Within DD-PBE0 on HSE06 geometries, F on N's site next to Mg on Ga's site in wurtzite GaN (P63mc) (charge 0, spin 1/2, about C1 symmetry, nucleus: Ga with 4 N at 1.94 to 1.95 Å, 3.14 Å from the atom with the most spin) (remark: this charge is never the stable one) is found to have a quadrupole coupling eQVzz/h of ⁶⁹Ga of 2.42 MHz and a net spin on the atom (in its Voronoi cell) of 0.010 electrons.